Computed values

amorphous Ga-Zn oxide (Ga:Zn = 1:2), O atom (bonded to 4 Zn at 1.92 to 2.05 Å), defect-free, quenched sample 1 / r2SCAN with semicore states (remark: such values missed their lab check; a learned potential made the glass; the sign means little, as η is near 1) / quadrupole coupling C_Q of ¹⁷O 2.00 MHz
amorphous InGaZnO₄ (a-InGaZnO₄), O atom (bonded to 3 In and 1 Ga; 3.44 Å from the defect) at interstitial H (charge -1; as a hydroxyl; nearest metals Ga at 2.5 Å, In at 2.6 Å, Zn at 2.8 Å, Zn at 2.9 Å and In at 3.1 Å) / DFT-r2SCAN (remark: such values missed their lab check; a learned potential made the glass; it may ionize in a larger cell; metals trap two of the electrons, and in HSE06 such forms are almost never as stable as charge +1) / quadrupole coupling C_Q of ¹⁷O 2.81 MHz / field-gradient asymmetry η 0.80
amorphous multicomponent oxide with In, Ga and Zn cations in a mole ratio of 3:1:2, O atom (bonded to 1 In and 2 Ga; 2.82 Å from the defect) at an O vacancy holding two H (charge 0; as two H on metals; the missing O was bonded to 2 In, 1 Ga and 1 Zn; nearest metals In at 2.1 Å, In at 2.1 Å, Ga at 2.3 Å, Zn at 2.8 Å and Ga at 3.3 Å) / DFT-r2SCAN (remark: such values missed their lab check; a learned potential made the glass; includes a lasting rearrangement of the glass) / quadrupole coupling C_Q of ¹⁷O 5.16 MHz / field-gradient asymmetry η 0.57
amorphous multicomponent oxide with In, Ga and Zn cations in a mole ratio of 2:2:1, O atom (bonded to 1 In, 1 Ga and 1 Zn at 1.85 to 2.10 Å), quenched structure 3, no defects / r2SCAN with semicore states (remark: such values missed their lab check; a learned potential made the glass) / quadrupole coupling C_Q of ¹⁷O 5.03 MHz
amorphous multicomponent oxide with In, Ga and Zn cations in a mole ratio of 4:2:3, O atom (bonded to 2 In, 1 Ga and 1 Zn at 1.99 to 2.15 Å), quenched structure 4, no defects / HSE06 on r2SCAN geometries (remark: such values missed their lab check; a learned potential made the glass) / quadrupole coupling C_Q of ¹⁷O -1.70 MHz
amorphous multicomponent oxide with In, Ga and Zn cations in a mole ratio of 2:1:1, O atom (bonded to 3 In and 1 Zn at 2.04 to 2.40 Å), quenched structure 7, no defects / r2SCAN with semicore states (remark: such values missed their lab check; a learned potential made the glass) / quadrupole coupling C_Q of ¹⁷O 2.61 MHz
amorphous Ga-Zn oxide (Ga:Zn = 5:1), O atom (bonded to 2 Ga and 1 Zn; 3.13 Å from the defect) at interstitial H (charge -1; as a hydroxyl; nearest metals Ga at 2.5 Å, Ga at 2.6 Å, Ga at 2.6 Å, Ga at 2.7 Å and Ga at 2.8 Å) / DFT-r2SCAN (remark: such values missed their lab check; a learned potential made the glass; metals trap two of the electrons, and in HSE06 such forms are almost never as stable as charge +1) / quadrupole coupling C_Q of ¹⁷O 5.23 MHz / field-gradient asymmetry η 0.41
amorphous multicomponent oxide with In, Ga and Zn cations in a mole ratio of 2:1:2, O atom (bonded to 3 In and 1 Ga; 3.45 Å from the defect) at an O vacancy (charge 0; the missing O was bonded to 1 In, 1 Ga and 2 Zn; nearest metals Zn at 1.5 Å, Ga at 1.7 Å, In at 1.9 Å, Zn at 2.6 Å and Zn at 3.6 Å) / DFT-r2SCAN (remark: such values missed their lab check; a learned potential made the glass) / quadrupole coupling C_Q of ¹⁷O 2.21 MHz / field-gradient asymmetry η 0.66
amorphous In₂O₃ (a-In₂O₃), O atom (bonded to 3 In; 3.23 Å from the defect) at an O vacancy (charge 0; the missing O was bonded to 4 In; nearest metals In at 1.6 Å, In at 1.8 Å, In at 2.4 Å, In at 2.5 Å and In at 3.7 Å) / DFT-r2SCAN (remark: such values missed their lab check; a learned potential made the glass) / quadrupole coupling C_Q of ¹⁷O 5.44 MHz / field-gradient asymmetry η 0.64
amorphous In-Ga-Zn oxide (In:Ga:Zn = 1:4:1), O atom (bonded to 1 In and 2 Ga; 1.71 Å from the defect) at interstitial H (charge +1; as a hydroxyl; nearest metals Ga at 2.4 Å, Ga at 2.5 Å, Ga at 2.6 Å, Ga at 2.6 Å and In at 2.7 Å) / LAK on r2SCAN geometries (remark: such values missed their lab check; a learned potential made the glass) / quadrupole coupling C_Q of ¹⁷O 4.35 MHz
amorphous In-Zn oxide (In:Zn = 1:3), O atom (bonded to 4 Zn; 2.81 Å from the defect) at an O vacancy (charge 0; the missing O was bonded to 1 In and 3 Zn; nearest metals Zn at 1.7 Å, In at 1.9 Å, Zn at 1.9 Å, Zn at 2.2 Å and Zn at 3.0 Å) / LAK on r2SCAN geometries (remark: such values missed their lab check; a learned potential made the glass; it may ionize in a larger cell) / quadrupole coupling C_Q of ¹⁷O 2.20 MHz
amorphous ternary oxide containing indium and zinc in a mole ratio of 1 to 1, O atom (bonded to 3 In at 2.08 to 2.12 Å), quenched structure 1, no defects / HSE06 on r2SCAN geometries (remark: such values missed their lab check; a learned potential made the glass) / quadrupole coupling C_Q of ¹⁷O 4.58 MHz
amorphous ternary oxide containing indium and gallium in a mole ratio of 1 to 5, O atom (bonded to 2 In and 2 Ga; 3.96 Å from the defect) at an O vacancy holding two H (charge +2; as one H on metal and a hydroxyl; the missing O was bonded to 1 In and 3 Ga; nearest metals Ga at 1.9 Å, Ga at 2.2 Å, Ga at 2.3 Å, In at 2.5 Å and Ga at 3.6 Å) / DFT-r2SCAN (remark: such values missed their lab check; a learned potential made the glass; the sign means little, as η is near 1) / quadrupole coupling C_Q of ¹⁷O -2.02 MHz / field-gradient asymmetry η 0.93
amorphous multicomponent oxide with In, Ga and Zn cations in a mole ratio of 4:1:1, O atom (bonded to 1 In, 2 Ga and 1 Zn; 2.67 Å from the defect) at an O vacancy holding two H (charge 0; as two H on metals; the missing O was bonded to 3 In and 1 Zn; nearest metals In at 2.1 Å, In at 2.1 Å, In at 2.1 Å, In at 3.3 Å and In at 3.8 Å) / HSE06 on r2SCAN geometries (remark: such values missed their lab check; a learned potential made the glass; includes a lasting rearrangement of the glass) / quadrupole coupling C_Q of ¹⁷O 3.09 MHz
amorphous multicomponent oxide with In, Ga and Zn cations in a mole ratio of 1:3:6, O atom (bonded to 1 Ga and 2 Zn at 1.80 to 1.99 Å), quenched structure 2, no defects / LAK on r2SCAN geometries (remark: such values missed their lab check; a learned potential made the glass) / quadrupole coupling C_Q of ¹⁷O 5.17 MHz
amorphous ternary oxide containing gallium and zinc in a mole ratio of 1 to 5, O atom (bonded to 3 Zn at 1.90 to 1.94 Å) (the higher in coupling of 2 such), quenched structure 1, no defects / DFT-r2SCAN (remark: such values missed their lab check; a learned potential made the glass) / quadrupole coupling C_Q of ¹⁷O 4.53 MHz / field-gradient asymmetry η 0.62